Computed values

With PBEsol, we obtain for EuZnSbF (space group No. 129) (applied [001]–[100] shear of +0.75%) a mean density of states in a window of roughly ±0.2 eV centred on E_F of 2.169 states/eV per atom, an electron spin polarization in an energy window around E_F of 98.71 %, a maximum spin magnetic moment on a single atom of 6.614 μB, an E_strained − E_unstrained of 0.064 meV atom⁻¹ and a τ of 0.147 GPa.
With LDA, we obtain for Ta3NbW2Ag2 (space group Pmm2) a theoretical band gap of 0.0 eV.
Calculations on K3LuH2F4 (space group No. 12) with HSE06 yield a theoretical band gap of 5.5 eV.
Calculations on BaHfSb2O8 (space group No. 12) ((001)-plane biaxial strain: -0.75%) with MACE-MPA-0+D3(BJ) (machine-learned potential) yield an E_strained − E_unstrained of 0.596 meV atom⁻¹ and an average of the two in-plane principal stresses (tension taken as positive) of -0.748 GPa.
Calculations on Fe2Pt4SeS3 (space group Cm) with r²SCAN yield a mean density of states in a window of roughly ±0.2 eV centred on E_F of 0.513 states/eV per atom.
Calculations on PAt3 (space group R-3) (on the lattice of AsAt3) with rev-vdW-DF2 yield a mean distance to the closest neighbouring atom of 2.725 Å and a mean distance d_avg of the 6 nearest atoms from the P site of 2.959 Å.
Calculations on NbW2CN2 (space group No. 38) (uniaxial strain ∥ [100]: -3%) with PBEsol yield a mean density of states in a window of roughly ±0.2 eV centred on E_F of 0.302 states/eV per atom, an E_strained − E_unstrained of 24.12 meV atom⁻¹ and a σ (uniaxial, tension positive) of -24.72 GPa.
Calculations on RbTlRuF6 (space group No. 216) with r²SCAN yield a magnetization M of 0.2 μ_B/atom.
Calculations on Ba3Mn2FeO9 (space group P3m1) (-0.75% biaxial strain in the (0001) plane) with r²SCAN yield an average volume per atom of 12 A^3/atom.
With PBEsol, we obtain for InGaAlN3 (space group Pmm2) (Pmm2 order with 60% unlike pairs) a theoretical band gap of 1.1 eV.
With r²SCAN+D3(BJ), we obtain for W2S3Se (space group R3m) (R3m order with 5% unlike pairs) an energy difference ΔE with respect to the R3m arrangement having 20% dissimilar-atom pairs of 0.087 meV atom⁻¹.
Calculations on RhMn3Ag2 (space group No. 6) with HSE06 yield a theoretical band gap of 0.0 eV.
Calculations on InAl5PSb5 (space group No. 156) with PET-OMat-S (machine-learned potential) yield a softest optical mode frequency at q = 0 (negative if unstable) of 27.88 cm⁻¹.
Calculations on Sc4Co3 (space group No. 166) with SOGGA11 yield a heat of formation of -0.3 eV/atom.
With r²SCAN+D3(BJ), we obtain for Pb4H6Cl10Si4 (space group P-1) (at 1.5 GPa) a softest optical mode frequency at q = 0 (negative if unstable) of 25.86 cm⁻¹.
With HSE06, we obtain for Ru2As3P (space group Pm) a theoretical band gap of 0.9 eV.
With r²SCAN, we obtain for GdCo2Ge2 (space group I4/mmm) (+1.5% shear strain between [001] and [100]) (remark: doubtful) a magnetization M of 0.0 μ_B/atom.
Calculations on MgTi2B6 (space group No. 191) with PBEsol yield an average volume per atom of 9 A^3/atom.
Calculations on ordered In0.25Ga0.75Ni (space group No. 166) with PBEsol yield a theoretical band gap of 0.0 eV.
Calculations on CdMg2ZnS4 (space group P3m1) (P3m1 order with 40% unlike pairs) with LDA yield a theoretical band gap of 1.9 eV.
Calculations on Cu4Hg2SiGeS8 (space group No. 38) with SevenNet-l3i5 (machine-learned potential) yield a B_0 of 69 GPa.
Calculations on Os2PO5 (space group No. 141) (uniaxial strain ∥ [001]: -3%) with TASK yield a mean density of states in a window of roughly ±0.4 eV centred on E_F of 0.108 states/eV per atom.
With HSE06, we obtain for MgCd3SeTe3 (space group No. 156) (-3.6% biaxial strain in (0001), no Poisson relaxation) a theoretical E_g (direct) of 1.488 eV, a median photon energy hν for optical transitions of 5.823 eV, an E_strained − E_unstrained of 28.86 meV atom⁻¹ and an average of the two in-plane principal stresses (tension taken as positive) of -3.965 GPa.
With BEEF-vdW, we obtain for ordered W1.5Mo0.5Si (space group No. 42) (uniaxial strain ∥ [100]: +2%) a mean density of states in a window of roughly ±0.2 eV centred on E_F of 0.650 states/eV per atom, an E_strained − E_unstrained of 5.532 meV atom⁻¹ and a σ (uniaxial, tension positive) of 5.931 GPa.